Q: What does rev-vdW-DF2 give for the reaction SiBr3Cl* → SiBr3* + Cl* on Si/Ti-terminated C54-TiSi2(131) (axes a < b < c) (remark: this method missed its lab check; it probably has a faster way to split; only an estimate, as no saddle converged; a reactant or product has no intact minimum)?
A: The energy of the transition state relative to the gas-phase reactant is -1.10 eV.

Q: What does ωB97X-D3(BJ) give for gaseous SiEt2Cl⁺ (singlet, cation of: chlorodiethylsilicon)?
A: The Hirshfeld charge on the Si atom is 0.66 e, the Hirshfeld charge on each ethyl ligand is 0.14 e and the Hirshfeld charge on the Cl atom is 0.06 e.

Task: estimate the r²SCAN+rVV10 result for a coherently strained 2 ML Co overlayer on Cu(100) (remark: the added element's arrangement is assumed).
Answer: work function 4.46 eV

Q: What does PBEsol on rescaled r²SCAN geometries give for a free-standing wire, 0.8 nm across and running along [100], of dimolybdenum nitride [No. 141] (18 atoms per repeat, as Mo12N6) (remark: partly reconstructed from the ideal cut)?
A: The density of states at the Fermi level is 0.501 states/(eV atom).

Task: estimate the r²SCAN+rVV10//PBE0-D3(BJ) result for the gas-phase reaction CH2F2 → CHF2 + H (remark: not checked against measurements).
Answer: reaction enthalpy at 298 K 399.4 kJ/mol

Q: What does HISS give for a regular Si-N bond near the interface of Si3N4 on the polar faces of GaN (1.1 Å into the amorphous Si3N4 from interface 2, the N face, (000-1), of GaN against Si3N4, total charge 0, reaction: Si-N + H2O → Si-OH + H-N) (remark: one path at one site in one model; the bonds that change differ from those named; an end point may not be fully relaxed; may include a change elsewhere in the stack; the path dips below its end; not checked against measurements)?
A: The energy of the final state relative to the neutral site alone and H2O in the gas is -0.44 eV.

Task: estimate the r²SCAN on r²SCAN+rVV10 geometries result for a Mo atom (in Cl3MoO; bonded to O and 3 Cl, and to O and Ru of the surface) of reacted MoOCl4 (split into Cl3MoO (on O and Ru) and Cl (on Ru)) on Ru(0001) with one hcp-bound O atom per four top-layer Ru atoms (2×2 periodicity) (coverage 0.99 per nm²) (remark: other products may be lower).
Answer: Bader charge of Mo (ground state) 1.97 e, Bader charge of Mo (with the core hole, counting its charge) 1.56 e and adsorbate's gain of Bader electrons with the core hole (which overstates the charge transfer) 1.12

Task: estimate the optB88-vdW//rev-vdW-DF2 result for SiH overlayer on tetragonal WSi2(112) with Si termination (1.24 nm² cell) (remark: not checked against measurements).
Answer: mean formation energy per adsorbate (0.8 per nm², against SiH4(g) and H2(g)) -0.22 eV and mean formation energy per adsorbate (9.6 per nm², against SiH4(g) and H2(g)) -0.21 eV

Q: What does r²SCAN+rVV10 give for a rearranged form of amorphous SiO2 with free OH, after adsorbing 0.7 HCl per nm² (1.45 nm² cell) (remark: a rebuilt layer, which a real surface needn't reach; one patch of a glass that a learned potential made)?
A: The mean Bader charge (added H bonded to 1 O) is 0.62 e and the mean H-O bond length (added H bonded to 1 O) is 0.965 Å.

Q: What does r²SCAN+rVV10 give for a supported Au_3 cluster on bare TiN(100) (lowest form found, unreacted with the surface) (remark: this method missed its lab check)?
A: The energy per atom relative to the bulk metal is 0.87 eV and the binding energy per atom against free atoms (positive if bound) is 2.95 eV.

Q: What does transition-state theory on r²SCAN+rVV10 give for the reaction O-H* + Ru(EtCp)2 → O-Ru(EtCp)* + EtCpH (Ru(EtCp)2 = bis(ethylcyclopentadienyl)ruthenium) at a full inhibitor layer of bis(dimethylamino)dimethylsilane (bound by SiMe2(NMe2)2 + H* → SiC4H12N* + C2H7N; 3.1 per nm²), less one molecule per cell, on a-Ta2O5 with a surface OH coverage of 4.7 per nm² (1.27 nm² cell, gas at 10 Pa) (remark: not checked against measurements; no saddle was found; one patch of a glass that a learned potential made; the products lie above the transition state; the slab has a lower form; with estimated vibrations)?
A: The log10 of the net rate per site in s⁻¹, ignoring competing reactions (150 °C) is -19.3, the log10 of the net rate per site in s⁻¹, ignoring competing reactions (250 °C) is -14.8 and the log10 of the net rate per site in s⁻¹, ignoring competing reactions (350 °C) is -11.7.

Task: estimate the ωB97M-V//PBE0-D3(BJ) result for the gas-phase reaction In(NMe2)3 + HF → InF(NMe2)2 + HNMe2 (remark: not checked against measurements).
Answer: reaction enthalpy at 298 K -69.6 kJ/mol, Gibbs energy of reaction at 298 K and 1 bar -80 kJ/mol, Gibbs energy of reaction at 500 K and 1 bar -88 kJ/mol and Gibbs energy of reaction at 700 K and 1 bar -96 kJ/mol

Q: What does harmonic transition-state theory on RPBE//rev-vdW-DF2 give for the reaction of adsorbed H2O with adsorbed I to form adsorbed HI and adsorbed OH on the Si-terminated (111) facet of NiSi2 (remark: a lower minimum lies just before the saddle; no saddle was found on the path)?
A: The log10 of the forward rate constant in s⁻¹ (200 °C, per site at unit coverages) is 12.1, the log10 of the forward rate constant in s⁻¹ (300 °C, per site at unit coverages) is 12.2 and the log10 of the forward rate constant in s⁻¹ (400 °C, per site at unit coverages) is 12.4.

Q: What does r²SCAN + harmonic transition-state theory give for near-interface oxygen vacancy in a-HfO2/a-InGaZnO4 (1.1 Å into the amorphous HfO2 from interface 1, total charge +2, reaction: H in the O vacancy + H on a nearby anion → the vacancy + H2) (remark: one path at one site in one model; only H's modes are counted; no tunnelling; not checked against measurements)?
A: The kinetic isotope effect on the forward rate, hydrogen over deuterium (at 125 °C) is 2.1 and the kinetic isotope effect on the forward rate, hydrogen over deuterium (at 400 °C) is 1.7.

Q: What does PBE0-D3(BJ)//ωB97X-D3(BJ) give for the gas-phase dissociation SnH3I → SnH2I + H (remark: not checked against measurements)?
A: The bond dissociation energy at 0 K is 2.96 eV.

Q: What does r²SCAN give for migration of the O(N)–v(N) pair in beta-trisilicon tetranitride (path: the lowest for long-range travel along one line, charge +2) (remark: a rival form or path lies close; the pair may not be bound; not checked against measurements)?
A: The migration volume (positive if pressure raises the barrier) is 2.9 Å³, the slope of the migration barrier with tensile biaxial strain in the (001) plane is 100 meV/%, the slope of the migration barrier with tensile strain under uniaxial stress along [100] (minimum over orientations) is -9 meV/% and the slope of the migration barrier with tensile strain under uniaxial stress along [100] (maximum over orientations) is 92 meV/%.

Q: What does ωB97M-V//PBE0-D3(BJ) give for the gas-phase reaction MgCpPh → MgCp + Ph (remark: not checked against measurements)?
A: The bond dissociation enthalpy at 298 K is 320.4 kJ/mol, the Gibbs energy of reaction at 298 K and 1 bar is 277 kJ/mol, the Gibbs energy of reaction at 500 K and 1 bar is 245 kJ/mol and the Gibbs energy of reaction at 700 K and 1 bar is 213 kJ/mol.

Q: What does harmonic transition-state theory on rev-vdW-DF2 give for the reaction CHNH* → CH* + NH* on Si-terminated MnP-type RhSi(011) (axes b < a < c) (remark: this method missed its lab check on barriers)?
A: The log10 of the forward rate constant in s⁻¹ (200 °C) is -5.4, the log10 of the forward rate constant in s⁻¹ (300 °C) is -2.2, the log10 of the forward rate constant in s⁻¹ (400 °C) is 0.1 and the log10 of the backward rate constant in s⁻¹ (300 °C, per site at unit coverages) is 8.6.

Q: What does HSE06 on r²SCAN geometries give for a Ga atom (bonded to 5 O; to 6 O without the defect; 2.26 Å from the defect) at an O vacancy holding one H (charge -1; as H on metal; the missing O was bonded to 4 Ga; nearest metals Ga at 1.9 Å, Ga at 2.1 Å, Ga at 2.2 Å, Ga at 2.3 Å and Ga at 3.2 Å) in amorphous Ga2O3 (remark: such values missed their lab check; a learned potential made the glass; metals trap two of the electrons, and in HSE06 such forms are almost never as stable as charge +1)?
A: The quadrupole coupling C_Q of ⁷¹Ga is -20.2 MHz.

Q: What does ωB97M-V/SMD//B3LYP-D4 give for the fourth transition state in the aqueous cleavage of the Si-O bond of Si(OSiH3)2(OCH3)-OSiH3 (a cluster model of SiO2) by water (3 further explicit waters, in pure water, associative path; at this point: Si-O breaks)?
A: The Si-O Wiberg bond order (bond to the leaving group) is 0.22, the intrinsic atomic orbital charge on the central Si is 1.89 e and the intrinsic atomic orbital charge on the leaving O is -0.86 e.

Task: estimate the r²SCAN+rVV10 result for an unsupported 6-cation-layer (001) slab cleaved from ferroelectric o-HfO2 (Pca21) (polar axis c, at -1.5% biaxial strain, bare, faces named by its polarization as cut) (remark: not checked against measurements; the film left that phase as it relaxed, and what it became depends on the search).
Answer: mean bond length of O bound to 2 cations (at the polarization's negative face) 2.01 Å, mean Bader charge of O bound to 2 cations (at the polarization's negative face) -1.27 e, mean bond length of O bound to 3 cations (at the polarization's negative face) 2.05 Å, mean Bader charge of O bound to 3 cations (at the polarization's negative face) -1.28 e, mean bond length of O bound to 4 cations (at the polarization's negative face) 2.22 Å and mean Bader charge of O bound to 4 cations (at the polarization's negative face) -1.35 e

Task: estimate the CCSD(T)//ωB97X-D3(BJ) result for the gas-phase dissociative electron attachment e⁻ + WClBr3 → WBr3⁻ + Cl (remark: not checked against measurements).
Answer: thermochemical threshold energy at 0 K 1.70 eV

Task: estimate the PBEsol result for the polar Pca2₁ phase of ZrO2 with 3.12 cat.% Gd and F on 1.56% of anion sites (stress-free, one quasi-random Zr31GdO63F cell, uniform polarization reversal with oxygen crossing the cation planes, through Pbcm) (remark: the same calculation in r2SCAN+rVV10 missed its lab check; real films switch at far lower fields).
Answer: intrinsic coercive field from the path's steepest slope (forward) 14.3 MV/cm and intrinsic coercive field from the path's steepest slope (backward) 14.2 MV/cm

Q: What does r²SCAN+rVV10 give for Si(111) with top-site H termination (one H per top Si atom) and 0.9 I per nm² substituted for H (1.15 nm² cell)?
A: The mean Bader charge before the modification (surface Si bonded to 1 I of the added atoms) is 0.67 e, the mean Bader charge after the modification (surface Si bonded to 1 I of the added atoms) is 0.29 e, the mean length of the intact back bonds to Si before the modification (surface Si bonded to 1 I of the added atoms) is 2.346 Å and the mean length of the intact back bonds to Si after the modification (surface Si bonded to 1 I of the added atoms) is 2.344 Å.